Simulation summary

DFT (r2SCAN) predicts that the (001) surface plane of triclinic Mo$_{2}$TiIn$_{18}$O$_{36}$ (P1) has a surface energy σ of 0.7 J m-2.